Calculated properties

Within HSE06, an Ag_Si center (next to 3 Co and 6 Ti) in TiCoSi (P6̄2m) (1 in 9) (remark: doubtful: the average over energy may be far from the value at the Fermi level itself, and can even change the other way) is found to have an electronic DOS in a window of about ±0.4 eV centered on the Fermi energy of 0.290 states/eV per atom. Within HSE06, Pt substituting for Pd in CaPd3Au2 (P6/mmm) (16.7% Pt) is found to have an electronic DOS in a window of about ±0.4 eV centered on the Fermi energy of 0.345 states/eV per atom. Ru₂CuO₆ (P4₂/mnm) was studied in vdW-DF, where its electronic DOS in a window of about ±0.4 eV centered on the Fermi energy equals 0.601 states/eV per atom. Within HSE06, a Zr_Y center in LaYOs₄ (F4̄3m) (1 in 4) is found to have an electronic DOS in a window of about ±0.4 eV centered on the Fermi energy of 0.705 states/eV per atom. Within PBEsol, Cd substituting for Al (site 3 of 3) in Sr2Au3AgAl4 (C222) (1 in 12) is found to have an electronic DOS in a window of about ±0.4 eV centered on the Fermi energy of 0.474 states/eV per atom. Within LDA, S substituting for N in Ti3TaN (Pm-3m) (1 in 8) is found to have an electronic DOS in a window of about ±0.4 eV centered on the Fermi energy of 0.705 states/eV per atom. A neutral Zr vacancy in Zr2Ru3In (P4/mmm) (24-atom cell) was studied in r²SCAN+D3(BJ)-ATM, where its electronic DOS in a window of about ±0.4 eV centered on the Fermi energy equals 0.649 states/eV per atom. Al substituting for Zn in MgRhZn (I4mm) (1 in 9) was studied in r2SCAN, where its electronic DOS in a window of about ±0.4 eV centered on the Fermi energy equals 0.273 states/eV per atom.